DFT results

| formula | space group | case | theory | remark | average carrier speed at the Fermi level [×10⁵ m/s] |
|---|---|---|---|---|---|
| Pd3B | Pnma | r2SCAN structure, axes c < a < b | r2SCAN + spin-orbit coupling | - | 5.32 |
| Ca₂Pd₂Ag | Immm | r2SCAN-optimized geometry with lattice parameters a < b < c | r²SCAN | - | 8.12 |
| L12 NbZn₃ | - | r2SCAN-optimized geometry | LAK | - | 6.55 |
| V3Ga2N | P4132 | r2SCAN structure | HSE06 | a lower, magnetic state may exist | 2.16 |
| BaCd₂ | Imma | r2SCAN-optimized geometry with lattice parameters a < b < c | HSE06 | - | 5.57 |
| B2 MgAg | Pm3̄m | r2SCAN-optimized geometry | LAK | - | 14.1 |
| Ca₅Ge₃ | I4/mcm | r2SCAN-optimized geometry | r2SCAN + spin-orbit coupling | the structure isn't fully relaxed; its Fermi surface is small, so slight doping could change this greatly | 2.31 |
| Y₃Rh₂Si₃ | Cmcm | r2SCAN-optimized geometry with lattice parameters a < b < c | HSE06 | - | 3.43 |
| B2 RuGa | Pm3̄m | r2SCAN-optimized geometry | r²SCAN | - | 6.88 |
| scandium monogermanide (ScGe) | Cmcm | r²SCAN geometry, c < a < b setting | r2SCAN + spin-orbit coupling | - | 5.12 |
| La3Al | Pm-3m | r2SCAN structure | PBEsol | the lattice has imaginary phonons at 295 K in one or more functionals | 4.01 |
| HgCd₂ | I4/mmm | r2SCAN-optimized geometry | PBEsol | - | 13.9 |
| 6R-calcium digermanide | - | r2SCAN-optimized geometry | LAK | - | 4.62 |
| YRh₃C | Pm3̄m | r2SCAN-optimized geometry | HSE06 | - | 6.34 |
| Hf₂Al₃ | Fdd2 | r²SCAN geometry, c < a < b setting | r²SCAN | - | 4.49 |
| Lu2CoGa8 | P4/mmm | r2SCAN structure | r2SCAN + spin-orbit coupling | - | 7.72 |